Simulation summary

formula, space group, system, measured, theory, remark, result
Ba2SnTiO6, "P4/mmm, no. 123", -, -, MS2, -, hole mass (harmonic mean over directions) 1.440 m_e
Ti2N2O, "Cmc2_1, no. 36", -, -, GLLB-SC, doubtful, hole mass (harmonic mean over directions) 2.291 m_e
Pb2ZrTiO6 (PZT 50/50), "I4/m, no. 87", +1.5% biaxial strain in the (001) plane, -, DFT-PBE, -, "hole mass (harmonic mean over directions) 0.683 m_e; energy relative to the unstrained cell 4.751 meV/atom; mean in-plane stress, positive in tension 3.765 GPa"
Ba2BiTaO6, Pmm2, +2% uniaxial strain along [001], -, GLLB-SC, -, hole mass (harmonic mean over directions) 1.295 m_e
cubic STO, "Pm-3m, no. 221", +1.2% uniaxial strain along [110], -, DFT-PBEsol, -, "hole mass (harmonic mean over directions) 1.120 m_e; energy relative to the unstrained cell 1.410 meV/atom; uniaxial stress, positive in tension 3.377 GPa"
MgPb2S2Se, "Imm2, no. 44", +1.5% biaxial strain in the (100) plane, -, DFT-PBE, doubtful, hole mass (harmonic mean over directions) 0.348 m_e
In3TeSeS, "Cm, no. 8", at 4.5 GPa, -, DFT (LDA), doubtful: the gap is so narrow that the bands may be inverted, hole mass (harmonic mean over directions) 0.239 m_e
Bi5SbSeTe8, -, isolated sheet, -, revPBE+D3(BJ), -, hole mass (harmonic mean over directions) 0.664 m_e
HfZr3O8, "P-4m2, no. 115", -1.5% biaxial strain in the (001) plane, -, DFT-PBE, doubtful, hole mass (harmonic mean over directions) 1.242 m_e
Ga4NP3, P-4m2, +2.25% shear strain between [100] and [001], -, rev-vdW-DF2, -, hole mass (harmonic mean over directions) 0.144 m_e
BaSn3O4, "Cm, no. 8", -, -, rev-vdW-DF2, doubtful, hole mass (harmonic mean over directions) 1.286 m_e
KNaH2Te2, Pm, +2.4% uniaxial strain along [010], -, GLLB-SC, -, hole mass (harmonic mean over directions) 0.828 m_e
Li2NbBiO6, "R3, no. 146", -, -, DFT (LDA), doubtful, hole mass (harmonic mean over directions) 2.130 m_e
AlSb (aluminum antimonide), "F-43m, no. 216", +2.4% biaxial strain in the (111) plane, unstrained AlSb (F-43m): hole mass = 0.4 m_e (mean value), DFT-PBE, -, "hole mass (harmonic mean over directions) 0.148 m_e; energy relative to the unstrained cell 11.11 meV/atom; mean in-plane stress, positive in tension 2.443 GPa"
AlB3N4, "Imm2, no. 44", -, -, rVV10, doubtful, hole mass (harmonic mean over directions) 1.137 m_e
Al2PAs, R3m, "+3% uniaxial strain along [0001], other dimensions held", -, PBE+D3(BJ), -, hole mass (harmonic mean over directions) 0.264 m_e
SrLaZnSbO6, "F-43m, no. 216", -, -, DFT-PBEsol, doubtful, hole mass (harmonic mean over directions) 0.645 m_e
LiNbO3 (lithium niobate), "C2/m, no. 12", -0.5% uniaxial strain along [010], -, r2SCAN+rVV10, doubtful, hole mass (harmonic mean over directions) 1.450 m_e
Mg4GeSiO8, F-43m, -, -, DFT-PBEsol, -, hole mass (harmonic mean over directions) 2.071 m_e; shear modulus (Hill average) 109.3 GPa; Young's modulus (Hill average) 271.8 GPa; elastic constant C11 301.1 GPa; elastic constant C12 113.6 GPa
Sn3S5Se, "P3m1, no. 156", +1% uniaxial strain along [11-20], -, PBE+D3, -, hole mass (harmonic mean over directions) 0.689 m_e
Ba2PbGeF12, "C2/m, no. 12", -3% uniaxial strain along [010], -, PW91, -, "hole mass (harmonic mean over directions) 3.685 m_e; energy relative to the unstrained cell 2.118 meV/atom; uniaxial stress, positive in tension -1.329 GPa"
Cs2LiVO4, "Cmc2_1, no. 36", -1% biaxial strain in the (001) plane, -, DFT-PBEsol, doubtful, hole mass (harmonic mean over directions) 3.986 m_e
Hf2N2S, "P6_3/mmc, no. 194", "-4.5% biaxial strain in the (0001) plane, other dimensions held", -, r2SCAN+rVV10, -, hole mass (harmonic mean over directions) 0.425 m_e
Na2FeO3, Cmc21, +1% biaxial strain in the (001) plane, -, revTPSS, -, hole mass (harmonic mean over directions) 1.873 m_e; largest spin moment on one atom 2.748 μB
Ge2SSe, "P2_1/m, no. 11", +3.6% biaxial strain in the (001) plane, -, PW91, doubtful, hole mass (harmonic mean over directions) 0.587 m_e
NaLaHf2O6, "P4/mmm, no. 123", -, -, DFT-PBEsol, doubtful, hole mass (harmonic mean over directions) 1.619 m_e
GeSi9, I-4m2, -, -, DFT-PBEsol, -, hole mass (harmonic mean over directions) 0.208 m_e
K2ClBr, "R-3m, no. 166", +1% biaxial strain in the (0001) plane, -, DFT-PBEsol, -, "hole mass (harmonic mean over directions) 1.657 m_e; energy relative to the unstrained cell 0.386 meV/atom; mean in-plane stress, positive in tension 0.229 GPa"
TiWO5, Cc, "+2.4% biaxial strain in the (100) plane, other dimensions held", -, PBE+U, doubtful, hole mass (harmonic mean over directions) 2.675 m_e
MgLa2GeO6, P4/mmm, -, -, LAK, doubtful, hole mass (harmonic mean over directions) 1.327 m_e
berlinite (aluminium phosphate), -, +1.5% uniaxial strain along [11-20], -, DFT (LDA), doubtful, hole mass (harmonic mean over directions) 4.194 m_e
In2GaAlS6, "Cm, no. 8", -, -, DFT-PBE, -, hole mass (harmonic mean over directions) 1.046 m_e